Crystal	Space group	Method	Formation energy [eV per atom]
orthorhombic Co<sub>2</sub>Ni<sub>3</sub>	Immm, no. 71	PET-OMat-S (machine-learned potential)	0.00
orthorhombic B<sub>4</sub>N<sub>3</sub>P	Amm2, no. 38	r²SCAN	-0.63